First-principles data

1. Zn(HCO2)(OH) [Cc]: r2SCAN, of the electrons alone, at long wavelengths refractive index (RI) 1.632, birefringence 0.167
2. Ba2ZnSb2 [Ibam]: r2SCAN+rVV10 (remark: without LO-TO splitting) top zone-centre optical mode 171 1/cm
3. Tl2Te2Br [I4/mmm]: r2SCAN+rVV10 net spin moment 0.0 μ_B/atom
4. CsTl₂BiF₆ [Pmmm, No. 47]: hybrid DFT (HSE06) atomic volume 21 Å3/atom
5. Sn₂TeSe₃ [P3̄m1, No. 164]: r2SCAN+rVV10 with independent particles and r2SCAN+rVV10's gap, where absorption reaches 1 per μm (remark: by direct transitions alone, 0.53 eV above the indirect gap) optical absorption edge taken at α = 1 μm⁻¹ 0.93 eV
6. YOTeBr [P4/nmm, No. 129]: r2SCAN+rVV10, from the optical spectrum ħω_p (Drude) 3.72 eV
7. Li₂HfWO₆ [R3, No. 146]: DFT (r2SCAN) calculated bandgap energy 3.6 eV
8. ReAuP₄ [C2/m, No. 12]: hybrid DFT (HSE06) calculated bandgap energy 0.0 eV
9. Ti₂InN MAX phase: DFT (r2SCAN) formation energy from the elements -1.2 eV/atom
10. Sc₃NbH₈ [Pm3̄m, No. 221]: DFT (r2SCAN) atomic volume 9 Å3/atom
11. ScBeAs [P6₃/mmc, No. 194]: DFT (r2SCAN) net spin moment 0.0 μ_B/atom
12. SrGe₂As₂ [R3̄m, No. 166]: vdW-DF3-opt2 atomic volume 24 Å3/atom
13. RaHI [P4/nmm, No. 129]: DD-r2SCANH with spin-orbit coupling calculated bandgap energy 4.6 eV
14. LiB [P6₃/mmc, No. 194]: DFT (PBEsol) phonon contribution to the resistivity at room temperature along the best-conducting axis 5.23 micro-ohm cm, ratio of the resistivity along the least conductive direction to that along the most conductive 8.67, phonon-limited electrical resistivity at 77 K from the Ziman formula 1.28 micro-ohm cm, temperature coefficient of the phonon-limited resistivity at room temperature 0.42 % per K, Drude scattering time τ at room temperature 16.7 fs, DFT-PBEsol intraband plasma frequency 4.79 eV
15. ZrTe₂Se [P2₁/m, No. 11]: r2SCAN, from the Fermi surface average plasma frequency 2.15 eV
16. WMoAs₂Se₂ [Amm2, No. 38]: DFT (r2SCAN) ε(0) 21
17. PtSnS [Pca2₁, No. 29]: DFT (r2SCAN) highest hole effective mass in any crystal direction 0.76 m_e, splitting between the top two valence bands at the VBM 0.71 eV, smallest splitting between the lowest and next conduction bands near the conduction band minimum 0.26 eV, minimum splitting between the top two valence bands near the VBM 0.18 eV, average effective mass of the heavier carrier 0.50 m_e
18. YPS [Pnma]: DFT (r2SCAN) calculated density 4.20 g/cm3, energy above the convex hull of competing phases -41 meV per atom, cohesive energy per atom 5.29 eV/atom
19. B2 YZn [Pm-3m]: DFT (PBEsol) electron-phonon resistivity at 300 K 60 micro-ohm cm [experiment: resistivity 30 μΩ cm (β' (ordered beta-brass type), single crystal, 298 K, approximate value)]
20. Ti2GaSb3 [P-4m2]: DFT (r2SCAN) Fermi speed 4.85 10⁵ m/s
21. LaBr₄O₂(ClO₂) [Pc, No. 7]: DFT (r2SCAN) ε∞ 4.65
22. TaSi2 [I4/mmm]: r2SCAN+rVV10 calculated density 9.10 g/cm3, energy above the convex hull of competing phases 82 meV per atom, cohesive energy per atom 6.40 eV/atom, Fermi-level density of states 0.26 per eV per atom [experiment: TaSi2 (P6222): density 9.1 g/cm³ (ceramic, 298 K)]
23. SrGa₂Sb₂O₇ [R32, No. 155]: hybrid DFT (HSE06) calculated direct gap Eg^dir 4.60 eV
24. cubic ZnIn₂S₄ [Fd3̄m, No. 227]: r2SCAN+rVV10 calculated density 4.72 g/cm3, energy above the convex hull of competing phases -9 meV per atom, cohesive energy per atom 3.59 eV/atom [experiment: density 4.74 g/cm³ (spinel, prepared at 40 kbar and 670 K, quenched)]